DFT results

[vdW-DF] AuBr, sheet: ionization energy = 6.29 eV
[HSE06+D3(BJ)] Sb2Se2Te, isolated sheet, biaxially strained in plane by +1.5% (remark: doubtful): ionization energy = 5.87 eV